{"compound": "ordered Ga₂S₁.₅Te₁.₅", "space_group": "Cm, #8", "method": "PET-OMat-S (machine-learned potential)", "remark": "doubtful: it includes the strain energy of another functional's geometry", "formation energy [eV per atom]": -0.35}
{"compound": "Hf2SnGeO8", "space_group": "Cmm2", "method": "rSCAN", "formation energy [eV per atom]": -2.84}
{"compound": "LaMg₂", "space_group": "P6₃/mmc, #194", "method": "MACE-MPA-0 (machine-learned potential)", "formation energy [eV per atom]": 0.04}
{"compound": "SnSbBr", "space_group": "P3m1, #156", "method": "DFT (LDA)", "remark": "doubtful: it includes the strain energy of another functional's geometry", "formation energy [eV per atom]": -0.21}
{"compound": "6H-SiC", "space_group": "P63mc", "method": "DFT-r2SCAN", "formation energy [eV per atom]": -0.36, "observed": "formation enthalpy -65.2 kJ/mol (6H, 298 K)"}
{"compound": "Cu2PbO2", "space_group": "C2/c", "method": "MACE-MPA-0 (machine-learned potential)", "formation energy [eV per atom]": -0.80}
{"compound": "Sn₂PbSrO₆", "space_group": "I4̄2m, #121", "method": "DFT-PBEsol", "formation energy [eV per atom]": -1.92}
{"compound": "BaTeO3", "space_group": "P21/m", "method": "SevenNet-l3i5 (machine-learned potential)", "formation energy [eV per atom]": -1.95}
{"compound": "Ge₂Si₃C₃Sn₂", "space_group": "R3m, #160", "method": "LAK", "remark": "doubtful: it includes the strain energy of another functional's geometry", "formation energy [eV per atom]": 0.53}
{"compound": "Pb2Hg3SeTe4", "space_group": "Imm2", "method": "DFT-r2SCAN", "formation energy [eV per atom]": -0.25}
{"compound": "Pb3Sn2O7", "space_group": "I4/mmm", "method": "LAK", "remark": "doubtful: it includes the strain energy of another functional's geometry", "formation energy [eV per atom]": -1.64}
{"compound": "Al4AsSb2P", "space_group": "Pm", "method": "DFT-PBE", "formation energy [eV per atom]": -0.30}
{"compound": "MgCu2-type Al₂Sc", "method": "DFT-r2SCAN", "formation energy [eV per atom]": -0.54, "observed": "formation enthalpy -141.6 kJ/mol (reaction calorimetry)"}
{"compound": "ordered Cd₀.₇₅Hg₀.₂₅S₀.₇₅Se₀.₂₅", "space_group": "P3m1, #156", "method": "DFT-PBE", "formation energy [eV per atom]": -0.50}
{"compound": "GaAl5N5As", "space_group": "P3m1", "method": "PET-MAD-S 1.6 (machine-learned potential)", "remark": "doubtful: it includes the strain energy of another functional's geometry", "formation energy [eV per atom]": -1.12}
{"compound": "TaGaBa₂O₆", "space_group": "P4/mmm, #123", "method": "DFT-r2SCAN", "remark": "doubtful: it includes the strain energy of another functional's geometry", "formation energy [eV per atom]": -2.97}
{"compound": "Ge7Si", "space_group": "P3m1", "method": "r2SCAN+D3(BJ)", "remark": "doubtful: it includes the strain energy of another functional's geometry", "formation energy [eV per atom]": 0.02}
{"compound": "Pd2Au3Ag2Si3", "space_group": "P2/m", "method": "DFT-PBEsol", "formation energy [eV per atom]": -0.13}
{"compound": "Cu₁₀HfCa", "space_group": "P6/mmm, #191", "method": "DFT-PBEsol", "formation energy [eV per atom]": -0.05}
{"compound": "GaCu₃N", "space_group": "Pm3̄m, #221", "method": "DFT (LDA)", "remark": "doubtful: it includes the strain energy of another functional's geometry", "formation energy [eV per atom]": 0.21}
{"compound": "Ga4Sb3Bi", "space_group": "P-43m", "method": "PET-OMAD-S (machine-learned potential)", "formation energy [eV per atom]": -0.07}
{"compound": "CuAu-ordered InGaP2", "space_group": "P-4m2", "method": "DFT-PBEsol", "formation energy [eV per atom]": -0.29}
{"compound": "TaSiC₂", "space_group": "P4̄m2, #115", "method": "DFT-PBE", "formation energy [eV per atom]": 0.17}
{"compound": "GaIn₂As₃", "space_group": "Imm2, #44", "method": "DFT (LDA)", "remark": "doubtful: it includes the strain energy of another functional's geometry", "formation energy [eV per atom]": -0.21}